compound & space group & theory & formation energy [eV/atom] \\
\hline
TaPdB & Cmcm, #63 & r2SCAN & -0.7 \\
CdRuO$_{4}$ & P2/c, #13 & r2SCAN & -1.0 \\
EuAu$_{2}$Si$_{2}$ & I4/mmm, #139 & r2SCAN & -0.6 \\
Zr$_{3}$InB & Pm-3m, #221 & r2SCAN & -0.5 \\
C$_{13}$H$_{17}$N$_{3}$O$_{4}$ & P-1, #2 & r2SCAN+rVV10 & -0.3 \\
Gd$_{2}$SnS$_{5}$ & Pbam, #55 & r2SCAN & -1.7 \\
Ag$_{2}$BO$_{2}$F & Cmcm, #63 & r2SCAN & -1.4 \\
Ru$_{3}$Al$_{2}$Si$_{3}$ & P-1, #2 & r2SCAN & -0.7 \\
Na2LiPdF6 & P21/c & r2SCAN & -2.4 \\
Sc5In & Cm & r2SCAN & -0.2 \\
Y2PtSb & Amm2 & r2SCAN+rVV10 & -1.3 \\
AsTe & P-3m1 & r2SCAN+rVV10 & 0.0 \\